Ti5SnIn2O2 (I4/mmm) by HSE06 → density of states within about 0.4 eV of the Fermi level 0.563 states/eV per atom, highest zone-centre vibration of the computed cell 548.5 cm⁻¹